First-principles data

* polar o-HfO2 with 6.25% of the cations replaced by C, stress-free, one quasi-random Hf30C2O64 cell, uniform polarization reversal with oxygen crossing the cation planes, through Pbcm: r2SCAN+rVV10 (remark: this method missed its lab check; real films switch at far lower fields) Ec (intrinsic, max. path slope, forward) 32.9 MV/cm, Ec (intrinsic, max. path slope, backward) 31.3 MV/cm
* polar o-HfO2 with 6.25% of the cations replaced by Ce, (001) film at +2% biaxial strain, one quasi-random Hf30Ce2O64 cell, uniform polarization reversal with oxygen crossing the cation planes, through Pbcm: LDA (remark: the same calculation in r2SCAN+rVV10 missed its lab check; real films switch at far lower fields) Ec (intrinsic, max. path slope, forward) 16.3 MV/cm, Ec (intrinsic, max. path slope, backward) 16.3 MV/cm
* w-GaN with 12.5% Ge and 4.17% compensating vacancies on the cation sublattice, stress-free, one quasi-random Ga40Ge6N48 cell, uniform polarization reversal through the layered hexagonal structure: LDA (remark: the same calculation in r2SCAN+rVV10 missed its lab check; real films switch at far lower fields) Ec (intrinsic, max. path slope, forward) 37.8 MV/cm, Ec (intrinsic, max. path slope, backward) 36.3 MV/cm
* polar o-HfO2 with 3.12% of the cations replaced by Cd and 1.56% of the O sites left vacant as compensation, stress-free, one quasi-random Hf31CdO63 cell, uniform polarization reversal with the polar and spacer layers swapping roles: GGA-PBEsol (remark: the same calculation in r2SCAN+rVV10 missed its lab check; another path to the same state is lower; real films switch at far lower fields) Ec (intrinsic, max. path slope, forward) 17.6 MV/cm, Ec (intrinsic, max. path slope, backward) 15.6 MV/cm
* polar Pca2₁ phase of HfO2 with 3.12 cat.% La and 3.12 cat.% Nb, stress-free, one quasi-random Hf30LaNbO64 cell, uniform polarization reversal with the polar and spacer layers swapping roles: LDA (remark: the same calculation in r2SCAN+rVV10 missed its lab check; another path to the same state is lower; real films switch at far lower fields) Ec (intrinsic, max. path slope, forward) 19.1 MV/cm, Ec (intrinsic, max. path slope, backward) 19.6 MV/cm
* polar orthorhombic (Pca21) HfO2 with Gd on 3.12% of the cation sites and Nb on 3.12% of the cation sites, stress-free, one quasi-random Hf30GdNbO64 cell, uniform polarization reversal with the polar and spacer layers swapping roles: GGA-PBEsol (remark: the same calculation in r2SCAN+rVV10 missed its lab check; another path to the same state is lower; real films switch at far lower fields) Ec (intrinsic, max. path slope, forward) 15.1 MV/cm, Ec (intrinsic, max. path slope, backward) 15.6 MV/cm
* polar o-ZrO2 with 3.12% of the cations replaced by Ba and 1.56% of the O sites left vacant as compensation, (111) film at +1% biaxial strain, one quasi-random Zr31BaO63 cell, uniform polarization reversal with the polar and spacer layers swapping roles: r²SCAN (remark: the same calculation in r2SCAN+rVV10 missed its lab check; real films switch at far lower fields) Ec (intrinsic, max. path slope, forward) 8.4 MV/cm, Ec (intrinsic, max. path slope, backward) 7.4 MV/cm
* polar o-ZrO2 with 6.25% of the cations replaced by Si, (111) film at +1% biaxial strain, one quasi-random Zr30Si2O64 cell, uniform polarization reversal through the tetragonal structure: r2SCAN+rVV10 (remark: this method missed its lab check; the polar phase is strongly distorted; real films switch at far lower fields) Ec (intrinsic, max. path slope, forward) 13.3 MV/cm, Ec (intrinsic, max. path slope, backward) 26.7 MV/cm
* polar o-Hf0.5Zr0.5O2 with 12.5% of the cations replaced by Er and 3.12% of the O sites left vacant as compensation, stress-free, one quasi-random Hf14Zr14Er4O62 cell, uniform polarization reversal with oxygen crossing the cation planes, through Pbcm: r²SCAN (remark: the same calculation in r2SCAN+rVV10 missed its lab check; real films switch at far lower fields) Ec (intrinsic, max. path slope, forward) 23.5 MV/cm, Ec (intrinsic, max. path slope, backward) 29.7 MV/cm
* polar Pca2₁ phase of HfO2 with 6.25 cat.% Lu and 6.25 cat.% Nb, stress-free, one quasi-random Hf28Lu2Nb2O64 cell, uniform polarization reversal through the tetragonal structure: r2SCAN+rVV10 (remark: this method missed its lab check; real films switch at far lower fields) Ec (intrinsic, max. path slope, forward) 17.9 MV/cm, Ec (intrinsic, max. path slope, backward) 17.3 MV/cm
* polar o-HfO2 with 12.5% of the cations replaced by In and 3.12% of the O sites left vacant as compensation, stress-free, one quasi-random Hf28In4O62 cell, uniform polarization reversal with oxygen crossing the cation planes, through Pbcm: r²SCAN (remark: the same calculation in r2SCAN+rVV10 missed its lab check; real films switch at far lower fields) Ec (intrinsic, max. path slope, forward) 17.6 MV/cm, Ec (intrinsic, max. path slope, backward) 17.9 MV/cm
* polar Pca2₁ phase of ZrO2 with 6.25 cat.% Y and 6.25 cat.% Nb, (001) film at 0% biaxial strain, one quasi-random Zr28Y2Nb2O64 cell, uniform polarization reversal with oxygen crossing the cation planes, through Pbcm: LDA (remark: the same calculation in r2SCAN+rVV10 missed its lab check; real films switch at far lower fields) Ec (intrinsic, max. path slope, forward) 14.6 MV/cm, Ec (intrinsic, max. path slope, backward) 14.8 MV/cm
* polar orthorhombic (Pca21) ZrO2, (111) film at +3% biaxial strain, uniform polarization reversal with the polar and spacer layers swapping roles: GGA-PBEsol (remark: the same calculation in r2SCAN+rVV10 missed its lab check; another path to the same state is lower; real films switch at far lower fields) Ec (intrinsic, max. path slope, forward) 13.0 MV/cm, Ec (intrinsic, max. path slope, backward) 13.0 MV/cm
* Al–Sc co-doped polar o-phase HfO2 (Pca2_1) with Al on 3.12% and Sc on 3.12% of cation sites, compensated by vacancies on 1.56% of O sites, stress-free, one quasi-random Hf30AlScO63 cell, uniform polarization reversal with the polar and spacer layers swapping roles: r2SCAN+rVV10 (remark: this method missed its lab check; another path to the same state is lower; real films switch at far lower fields) Ec (intrinsic, max. path slope, forward) 16.5 MV/cm, Ec (intrinsic, max. path slope, backward) 13.6 MV/cm
* polar Pca2₁ phase of Hf0.5Zr0.5O2 with 3.12 cat.% Ga and 3.12 cat.% Ta, stress-free, one quasi-random Hf15Zr15GaTaO64 cell, uniform polarization reversal through the tetragonal structure: LDA (remark: the same calculation in r2SCAN+rVV10 missed its lab check; real films switch at far lower fields) Ec (intrinsic, max. path slope, forward) 11.5 MV/cm, Ec (intrinsic, max. path slope, backward) 11.8 MV/cm
* polar Pca2₁ phase of ZrO2 with 3.12 cat.% In and 3.12 cat.% Ta, stress-free, one quasi-random Zr30InTaO64 cell, uniform polarization reversal through the tetragonal structure: GGA-PBEsol (remark: the same calculation in r2SCAN+rVV10 missed its lab check; real films switch at far lower fields) Ec (intrinsic, max. path slope, forward) 10.5 MV/cm, Ec (intrinsic, max. path slope, backward) 11.2 MV/cm
* polar orthorhombic (Pca21) ZrO2 with Gd on 6.25% of the cation sites and compensating vacancies on 1.56% of the O sites, (111) film at -2% biaxial strain, one quasi-random Zr30Gd2O63 cell, uniform polarization reversal with the polar and spacer layers swapping roles: r²SCAN (remark: the same calculation in r2SCAN+rVV10 missed its lab check; the polar phase is strongly distorted; real films switch at far lower fields) Ec (intrinsic, max. path slope, forward) 3.7 MV/cm, Ec (intrinsic, max. path slope, backward) 3.7 MV/cm
* polar orthorhombic (Pca21) Hf0.5Zr0.5O2 with Ce on 6.25% of the cation sites, (001) film at +2% biaxial strain, one quasi-random Hf15Zr15Ce2O64 cell, uniform polarization reversal through the tetragonal structure: r2SCAN+rVV10 (remark: this method missed its lab check; the tetragonal structure is no minimum here, so the path may pass by others; real films switch at far lower fields) Ec (intrinsic, max. path slope, forward) 10.3 MV/cm, Ec (intrinsic, max. path slope, backward) 11.1 MV/cm
* polar orthorhombic (Pca21) ZrO2 with Ga on 3.12% of the cation sites and Ta on 3.12% of the cation sites, stress-free, one quasi-random Zr30GaTaO64 cell, uniform polarization reversal through the tetragonal structure: LDA (remark: the same calculation in r2SCAN+rVV10 missed its lab check; real films switch at far lower fields) Ec (intrinsic, max. path slope, forward) 8.1 MV/cm, Ec (intrinsic, max. path slope, backward) 8.8 MV/cm
* polar o-Hf0.5Zr0.5O2 with 3.12% of the cations replaced by Mg and 1.56% of the O sites left vacant as compensation, (111) film at 0% biaxial strain, one quasi-random Zr16Hf15MgO63 cell, uniform polarization reversal through the tetragonal structure: LDA (remark: the same calculation in r2SCAN+rVV10 missed its lab check; real films switch at far lower fields) Ec (intrinsic, max. path slope, forward) 10.8 MV/cm, Ec (intrinsic, max. path slope, backward) 10.1 MV/cm
* wurtzite AlN with Ge on 18.8% of the cation sites and compensating vacancies on 6.25% of the cation sites, stress-free, one quasi-random Al36Ge9N48 cell, uniform polarization reversal through the layered hexagonal structure: LDA (remark: the same calculation in r2SCAN+rVV10 missed its lab check; real films switch at far lower fields) Ec (intrinsic, max. path slope, forward) 25.6 MV/cm, Ec (intrinsic, max. path slope, backward) 24.8 MV/cm
* polar orthorhombic (Pca21) HfO2 with Ca on 3.12% of the cation sites and compensating vacancies on 1.56% of the O sites, (001) film at -3% biaxial strain, one quasi-random Hf31CaO63 cell, uniform polarization reversal through the tetragonal structure: r2SCAN+rVV10 (remark: this method missed its lab check; real films switch at far lower fields) Ec (intrinsic, max. path slope, forward) 16.3 MV/cm, Ec (intrinsic, max. path slope, backward) 13.6 MV/cm
* polar orthorhombic (Pca21) HfO2 with Gd on 6.25% of the cation sites, Ti on 3.12% of the cation sites and compensating vacancies on 1.56% of the O sites, stress-free, one quasi-random Hf29Gd2TiO63 cell, uniform polarization reversal with oxygen crossing the cation planes, through Pbcm: LDA (remark: the same calculation in r2SCAN+rVV10 missed its lab check; real films switch at far lower fields) Ec (intrinsic, max. path slope, forward) 17.5 MV/cm, Ec (intrinsic, max. path slope, backward) 19.2 MV/cm
* Al–Y co-doped polar o-phase ZrO2 (Pca2_1) with Al on 3.12% and Y on 3.12% of cation sites, compensated by vacancies on 1.56% of O sites, stress-free, one quasi-random Zr30AlYO63 cell, uniform polarization reversal with oxygen crossing the cation planes, through Pbcm: r²SCAN (remark: the same calculation in r2SCAN+rVV10 missed its lab check; real films switch at far lower fields) Ec (intrinsic, max. path slope, forward) 12.8 MV/cm, Ec (intrinsic, max. path slope, backward) 12.6 MV/cm